DFT results

La$_5$Sb$_3$ (lanthanum antimonide) in P6$_3$/mcm, No. 193, (10-10) surface plane, Sb termination above La / r2SCAN+rVV10 / work function φ 3.5 eV
VNiP (vanadium nickel phosphide) in Pnma, No. 62, (001) surface plane, V termination above P / r2SCAN / work function φ 4.1 eV
L21 Ni$_2$TaAl (111), Al termination above Ni / r2SCAN / work function φ 4.2 eV
Sc$_5$Sn$_3$Si (scandium tin silicide) in P6$_3$/mcm, No. 193, (0001) surface plane, a half-occupied layer of Sc$_2$Si termination above Sc$_3$Sn$_3$ / r2SCAN / work function φ 3.3 eV
intermetallic Sc$_2$MgZr (100) in P4/mmm, No. 123, MgZr termination above 2 Sc / r2SCAN / work function φ 3.3 eV
Tb3Co11B4(10-11) surface in P6/mmm, top layer Co, then TbCo2B2 / r2SCAN / work function φ 4.1 eV
CaAg4 in I4/m, (101) surface, ending in half a plane of Ag over Ag and Ag / r2SCAN / work function φ 4.1 eV
LaScC (lanthanum scandium carbide) in Pmmn, No. 59, (001) surface plane, La termination above C / r2SCAN+rVV10 / work function φ 2.5 eV
LaFe$_4$Sb$_{12}$ (lanthanum iron antimonide) in Im-3, No. 204, (111) surface plane, 4 Fe termination above 3 Sb / r2SCAN / work function φ 4.3 eV
intermetallic ScZr$_2$Ru$_3$ (100) in P4/mmm, No. 123, ScZr$_2$ termination above 3 Ru / r2SCAN / work function φ 3.8 eV
intermetallic La$_9$Ru$_4$In$_5$ (101) in I4/mmm, No. 139, La termination above In and Ru / r2SCAN / work function φ 2.5 eV
V$_5$As$_4$ (vanadium arsenide) in I4/m, No. 87, (100) surface plane, As termination above V / r2SCAN / work function φ 4.4 eV
intermetallic Fe$_7$Co (013) in Immm, No. 71, Fe termination above Fe, Fe and Co / r2SCAN / work function φ 3.8 eV
intermetallic Dy$_2$Au$_2$In (100) in P4/mbm, No. 127, In termination above Au / r2SCAN / work function φ 4.3 eV
NdFe4Al8 in I4/mmm, (100) surface, ending in NdAl4 over Al / r2SCAN / work function φ 4.0 eV
intermetallic Ca$_3$Au (001) in Pnma, No. 62, Au termination above Ca / r2SCAN / work function φ 3.0 eV
intermetallic Mn$_4$GaAl (001) in P-1, No. 2, Mn$_2$Al termination above Mn$_2$Ga / r2SCAN / work function φ 4.4 eV
intermetallic Nb$_5$MoSn$_2$ (100) in P-4m2, No. 115, a half-occupied layer of Nb termination above Nb$_2$Sn / r2SCAN / work function φ 3.9 eV
SrPdSnGe$_2$ (strontium palladium tin germanide) in I4mm, No. 107, (001) surface plane, Sr termination above Sn / r2SCAN / work function φ 2.4 eV
In (001) in I4/mmm, No. 139, In termination above In / r2SCAN / work function φ 4.0 eV; vs experiment: In (I4/mmm): work function 4.1 eV
intermetallic ScZn$_{12}$ (101) in I4/mmm, No. 139, a half-occupied layer of Zn termination above Zn and 4 Zn / r2SCAN / work function φ 4.4 eV
Ge$_5$Si$_{11}$ (010) in P1, No. 1, Ge termination above Ge, Si and Si / r2SCAN / work function φ 4.5 eV
NdAuSb (neodymium gold antimonide) in P6$_3$/mmc, No. 194, (0001) surface plane, a half-occupied layer of Nd termination above Sb / r2SCAN / work function φ 2.1 eV
intermetallic BaZn$_5$ (001) in Cmcm, No. 63, a half-occupied layer of Zn termination above BaZn$_3$ / r2SCAN / work function φ 3.3 eV